Simulation summary

| compound | symmetry | theory | B0 [GPa] |
|---|---|---|---|
| CaZn2O3 | Cmc21 | r2SCAN | 120 |